Formula, Case, Method, Remark, Mean nearest-neighbor distance of V [Å], Displacement of V from the lattice site [Å], Magnetic moment per dopant [μB], Mean nearest-neighbor distance of the replaced atom in the undoped host [Å]
"SiGe:V (F-43m, N_V = 3.7×10²⁰ cm⁻³, 1.56% of Ge sites)", "ordered alloy phase, neutral dopant superlattice, r2SCAN cell parameters of the undoped host, -43m symmetry at the dopant", DFT-r2SCAN, not checked against measurements, 2.432, 0.00, 2.47, 2.402